## KTaO3 (Pm-3m)
HSE06@PBE results
calculated band-gap energy: 3.89 eV
measured: band gap 3.5 eV (n-type)

## HfTaMoC₃ (P3̄m1), under uniaxial strain of -2.25% in the [112̄0] direction
DFT (PBEsol) results
calculated band-gap energy: 0.00 eV

## LaBiAl₂O₆ (R32), biaxial ε∥ = -1.5%, (0001) plane
DFT (PBE) results
calculated band-gap energy: 2.76 eV

## NbS₂Cl₂ (C2/m), under uniaxial strain of -0.8% in the [100] direction
HSE06@PBE results
calculated band-gap energy: 2.33 eV
measured: unstrained NbS2Cl2 (C2/m): band gap 1.89 eV (single crystal, 298 K, indirect, optical absorption)

## PtSe₂ (platinum(IV) selenide), 2D sheet
WC results
calculated band-gap energy: 1.36 eV

## Ag₂BiSbS₄ (C2/m)
HSE06 hybrid DFT results
calculated band-gap energy: 0.54 eV

## RbLiTa₂O₆ (Fm3̄m)
DFT (PBEsol) results
calculated band-gap energy: 2.13 eV

## Mo₂S₂SeTe (P3m1), (0001) plane strained biaxially by +3%, remaining dimensions unchanged
GW (G₀W₀@LDA) results
remark: doubtful
calculated band-gap energy: 0.60 eV

## Ge₃SiO₈ (Cmmm), biaxial ε∥ = +1%, (001) plane
DFT (PBEsol) results
calculated band-gap energy: 2.12 eV

## AgMg₂GaSe₄ (Pmn2₁)
DFT (PBEsol) results
calculated band-gap energy: 1.38 eV

## Pb2HfSnO6 (P4/mmm)
DFT (PBEsol) results
calculated band-gap energy: 2.41 eV

## Pb3S2Se (I4/mmm), +0.8% biaxial strain in the (001) plane
DFT (PBE) results
calculated band-gap energy: 0.48 eV

## Sn₈SSe₄Te₃ (Pm), constrained to the Ge₈SSe₄Te₃ lattice
HSE06 hybrid DFT results
calculated band-gap energy: 0.00 eV

## gamma-trigermanium tetranitride
DFT (PBEsol) results
calculated band-gap energy: 2.12 eV

## Sn2SiC (Cm)
r2SCAN+rVV10 results
calculated band-gap energy: 0.00 eV

## Cd₃ZnSe₄ (Pm), under uniaxial strain of +1.6% in the [100] direction
HSE06@PBE results
calculated band-gap energy: 1.43 eV